DFT (r2SCAN) predicts that KIr2P2 (I4/mmm) has a magnetic moment of 0.0 μ_B/atom.
DFT (r2SCAN) predicts that Ba4AlSi3 (Amm2) has a volume per atom of 33 Å^3/atom.
r2SCAN+rVV10 gives ThPo (P-6m2) a volume per atom of 33 Å^3/atom.
r2SCAN, from the optical spectrum gives Zr4C2S3 (R3m) a Drude plasma frequency of 2.68 eV.
Boltzmann equation in r2SCAN predicts that LiCu2TaS4 (P-42m) (temperature: 300) has an orientation-averaged phonon thermal conductivity at 300 K from r²SCAN Boltzmann transport calculations of 5.21 W/(m K), a smallest principal value of the lattice thermal conductivity tensor at 300 K calculated with the r²SCAN functional of 2.07 W/(m K), a ratio of the largest to the smallest principal lattice thermal conductivity at 300 K calculated with r2SCAN of 3.3, a r2SCAN average phonon linewidth-to-frequency ratio at 300 K of 3.4 % and a coherence fraction κC/(κP + κC) at 300 K from r2SCAN BTE calculations of 2 %.
phonons alone in PBEsol, at 300 K gives PbZrS2 (P63/mmc) an electron mean free path λ (300 K) of 4.2 nm.
r2SCAN+rVV10 with independent particles and HSE06's gap, where absorption reaches 1 per μm predicts that AsTeI (R3m) (remark: by direct transitions alone, 0.17 eV above the indirect gap) has an absorption onset (α = 1 μm⁻¹) of 1.61 eV.
DFT (r2SCAN) gives Th3Ru2Al4 (P-6) a density of 8.80 g/cc, an energy above the lowest-energy combination of other phases of 24 meV/atom, a cohesive energy of 5.57 eV/atom and a DOS at the Fermi level of 0.74 per eV per atom.